Calculated properties

CdN2 [P6/mmm] by DFT (LDA) -> electronic DOS in a window of about ±0.2 eV centered on the Fermi energy 0.265 states/eV per atom, average electron speed at the Fermi level 3.549 10⁵ m/s
MnFe2ZnN [P4/mmm], +1% biaxial strain parallel to (110) by DFT-HSE06 -> electronic DOS in a window of about ±0.2 eV centered on the Fermi energy 0.227 states/eV per atom, spin polarization around the Fermi energy -51.55 %, maximum spin magnetic moment on a single atom 3.525 μB, E_strain -0.063 meV atom⁻¹, average of the two in-plane principal stresses (tension taken as positive) 0.932 GPa